With CCSD(T)//ωB97X-D3(BJ), we obtain for the gas-phase electron-impact dissociative ionization Ru(CO)3(NH3) + e⁻ → NH3⁺ + Ru(CO)3 + 2e⁻ (remark: not checked against measurements; some of this molecule's thresholds have a large triples correction) a 0 K thermochemical threshold energy of 11.64 eV.

With CCSD(T)//ωB97X-D3(BJ), we obtain for the gas-phase dissociative ionization e⁻ + Ru(NMe2)2 → Ru(NMe2) + NMe2⁺ (rearranged) + 2 e⁻ (remark: not checked against measurements) a 0 K thermochemical threshold energy of 8.84 eV.

With r2SCAN-D4//ωB97X-D3(BJ), we obtain for the gas-phase dissociative ionization e⁻ + Si(NH2)(NMe2)2 → Si(NH2)(NMe2) + NMe2⁺ (rearranged) + 2 e⁻ (remark: not checked against measurements) a 0 K thermochemical threshold energy of 7.87 eV.

Calculations on the gas-phase dissociative electron attachment e⁻ + Y(vinyl)3 → Y(vinyl)2 + C2H3⁻ with B2GP-PLYP-D3(BJ)//ωB97X-D3(BJ) (remark: not checked against measurements) yield a 0 K thermochemical threshold energy of 2.91 eV.